DFT results

Task: estimate the r2SCAN meta-GGA result for monoclinic Hg$_2$CdZnTe$_4$ (space group Cm, #8) (remark: doubtful: it includes the strain energy of another functional's geometry).
Answer: energy of formation -0.36 eV per atom

Task: estimate the rVV10 result for substitutional Ge on the Nb site in cubic perovskite NbBaO$_3$ (1-in-8 replacement) (remark: doubtful).
Answer: density of states within about 0.4 eV of the Fermi level 0.277 states/eV per atom

Q: What does DFT (PBEsol) give for the (010) surface plane of monoclinic Sn$_3$AgNi$_3$ (space group Cm, #8) (6.1 Å thick film)?
A: The work function is 4.48 eV.

Q: What does r2SCAN meta-GGA give for substitutional Y on the W site in monoclinic nickel tungsten oxide (space group P2/c, #13) (1-in-4 replacement) (remark: not the ground state)?
A: The lattice constant a is 4.554 Å, the lattice constant b is 5.523 Å, the lattice constant c is 5.067 Å, the mean distance from the doped site to its 6 nearest neighbours is 2.233 Å and the change in volume per atom is 0.096 %.

Task: estimate the rSCAN result for hexagonal IrSrO$_3$ (space group P6$_3$mc, #186).
Answer: density of states within about 0.4 eV of the Fermi level 0.420 states/eV per atom

Q: What does DFT (PBEsol) give for monoclinic Pt$_6$ScY$_5$ (space group C2/m, #12)?
A: The density of states within about 0.4 eV of the Fermi level is 0.584 states/eV per atom.

Q: What does r2SCAN meta-GGA give for Cu substituting for Ti (15-fold site) in Ti5Si3 (space group P63/mcm) (1 in 20)?
A: The substitution energy is 2.04 eV.

Q: What does PBEsol+D3(BJ) give for Cu2SiS2Se (space group Imm2) (remark: doubtful)?
A: The mean electron mass is 0.32 electron masses.

Task: estimate the EAM (force field) result for orthorhombic AuPd$_2$Zr$_2$ (space group Cmcm, #63).
Answer: bulk modulus 148 GPa

Task: estimate the r2SCAN meta-GGA result for the (11-20) surface plane of rhombohedral AlCu$_3$Ni (space group R3m, #160) (5.2 Å thick film).
Answer: density of states within about 0.2 eV of the Fermi level 0.554 states/eV per atom, spin polarisation near the Fermi level -16.45 % and largest spin moment on one atom 0.673 μB

Q: What does r2SCAN meta-GGA give for substitutional Al on the Hg site in rhombohedral HgCdS$_2$ (space group R3m, #160) (1-in-7 replacement)?
A: The lattice constant a is 4.178 Å, the lattice constant c is 20.30 Å, the mean distance from the doped site to its 4 nearest neighbours is 2.281 Å and the change in volume per atom is -0.958 %.

Task: estimate the r2SCAN+SOC result for Ga3NPSb (space group P3m1).
Answer: calculated band gap 0.00 eV

Q: What does SCAN+rVV10 give for cubic Cu$_3$Fe$_4$DyO$_{12}$ (space group Im-3, #204)?
A: The density of states within about 0.4 eV of the Fermi level is 0.491 states/eV per atom, the spin polarisation near the Fermi level is -48.88 % and the largest spin moment on one atom is 4.902 μB.

Task: estimate the HSEsol+SOC result for a sheet of Bi2Sb2S3Te3 (space group Pm) (1 layer).
Answer: electron affinity 5.03 eV

Task: estimate the DFT (PBEsol) result for orthorhombic Cd$_2$GeAs$_4$ (space group Pnma, #62).
Answer: calculated gap between filled and empty levels 0.155 eV

Task: estimate the r2SCAN+rVV10+SOC result for the (110) surface plane of monoclinic Co$_2$La$_6$N (space group C2/m, #12) (11.2 Å thick film).
Answer: calculated band gap 0.00 eV

Q: What does r2SCAN meta-GGA give for a neutral Ga vacancy in cubic GaNiTa (space group F-43m, #216) (24-atom supercell, elemental reference states)?
A: The defect formation energy is 4.70 eV.

Task: estimate the r2SCAN meta-GGA result for rhombohedral PdMnS$_2$ (space group R-3m, #166).
Answer: net moment 0.77 μB per atom

Task: estimate the HSE06 hybrid DFT result for the (010) surface plane of orthorhombic Ga$_3$NP$_2$ (space group Imm2, #44) (16.4 Å thick film).
Answer: calculated band gap 1.14 eV

Task: estimate the HSE06 hybrid DFT result for a neutral Eu vacancy in tetragonal RhEuSi$_3$ (space group I4mm, #107) (25-atom supercell, elemental reference states) (remark: doubtful: it includes the strain energy of another functional's geometry).
Answer: defect formation energy 4.09 eV

Task: estimate the BEEF-vdW result for Be substituting for Se (site 1 of 2) in GaSe (space group P-6m2) (1 in 16) (remark: doubtful).
Answer: substitution energy 3.86 eV

Q: What does r2SCAN+D3(BJ) give for a two-dimensional (2D) nanosheet of triclinic AgBSe$_2$ (space group P-1, #2) (2-layer stack)?
A: The cleavage energy is 0.24 J/m².

Task: estimate the DFT (PBEsol) result for a neutral Mg antisite on the La site (site 1 of 5) in tetragonal Al$_3$La$_{12}$Mg (space group P4/mmm, #123) (cell size N$_{atoms}$ = 32).
Answer: density of states within about 0.4 eV of the Fermi level 1.176 states/eV per atom

Q: What does DFT (PBEsol) give for the (001) surface plane of orthorhombic Ru$_5$Sc$_6$Ge (space group Immm, #71) (13.5 Å thick film)?
A: The surface energy is 2.21 J/m².